Compound  System  Theory  Remark  Result
Li and In co-doped wurtzite ZnO (4.17% and 4.17% of cation sites, respectively)  stress-free, one quasi-random Zn44Li2In2O48 cell, lowest unconstrained path found for polarization reversal in 48 formula units  HSE06 on r²SCAN+rVV10 geometries  -  calculated band gap (at the transition state) 2.4 eV
polar orthorhombic (Pca21) HfO2 with Zr on 75% of the cation sites  stress-free, one quasi-random Zr24Hf8O64 cell, single domain, axis 1 the long one and 3 along the polarization as counted from fluorite  DFT-HSE06  not checked against measurements  piezoelectric constant d33 -1.7 pm/V; piezoelectric constant d31 -4.1 pm/V; piezoelectric constant d32 -2.2 pm/V; piezoelectric constant d15 -3.7 pm/V; piezoelectric constant d24 6.7 pm/V; piezoelectric constant d33,f of a clamped film (along c) -3.43 pm/V
OH-terminated amorphous Al2O3 (7.2 OH nm⁻²)  C6H6 adsorbed, 1.11 nm² cell, gas at 10 Pa  transition-state theory on ωB97M-V//r²SCAN+rVV10  not checked against measurements; includes a surface proton's move; one patch of a glass that a learned potential made; the slab has a lower form  log10 of the equilibrium fractional coverage by the intact molecule, ignoring reactions (250 °C) -5.0
aqueous [PbF(OH)(H2O)2] complex  seesaw, singlet  B3LYP-D4/C-PCM with no outer waters  -  O-H bond length of the most positive H 0.971 Å; zero-point energy 154.3 kJ/mol; coordination number of Pb 4
gas-phase reaction AuMe(NMe3) → AuMe + NMe3  -  PBE0-D3(BJ)  -  Au-N distance to the leaving ligand in the reactant 2.182 Å; total Wiberg-Mayer bond order to the leaving ligand 0.23; relaxed force constant of the bond that breaks 128 N/m; Bader charge on the leaving ligand in the reactant 0.16 e; electronic dissociation energy to unrelaxed fragments 139 kJ/mol
native oxide of tungsten, modeled as amorphous WO3 with 4.1 OH per nm²  reaction C2H5O* → C2H4 + O* + H* at a full inhibitor layer of ethanol (bound by EtOH + OH* → C2H5O* + H2O; 3.4 per nm²), 1.46 nm² cell  transition-state theory on ωB97M-V//r²SCAN+rVV10  r2SCAN+rVV10 missed its lab check on layers' densities and losses; a lower path may exist; may be too low, as electrons probably enter the slab's coarsely sampled conduction band; one patch of a glass that a learned potential made; with estimated vibrations  log10 of the rate constant of the forward reaction in s⁻¹ (250 °C) -5.2
bare Si(100) in the p(2×2) buckled-dimer reconstruction  Sn atom (bonded to 4 N) of intact adsorbed Sn(NMe2)4, coverage 0.85 per nm²  r²SCAN ΔSCF on r²SCAN+rVV10 geometries  not checked against measurements; at best metastable, as a reacted form is lower  initial-state part of the Sn 3d5/2 shift (relative to Sn bonded to 4 N in gaseous Sn(NMe2)4) 1.91 eV
amorphous InGaZnO4 of low density (5.53 g/cm³)  O atom (bonded to 1 In and 2 Ga; 2.72 Å from the defect) at interstitial H (charge +1; as a hydroxyl; nearest metals In at 2.7 Å, In at 2.7 Å, Ga at 2.9 Å, In at 3.6 Å and Ga at 4.0 Å)  LAK on r²SCAN geometries  such values missed their lab check; a learned potential made the glass  quadrupole coupling C_Q of ¹⁷O -4.60 MHz